Computed values

Crystal; Space group; Functional; Result
Pb4SSe3; P4/mmm; DFT-PBEsol; ΔE_f -0.54 eV per atom
cubic ScAgCd2; Fm-3m; rSCAN; "electronic DOS in a window of about ±0.2 eV centered on the Fermi energy 0.438 states/eV per atom; average Fermi velocity 5.808 10⁵ m/s"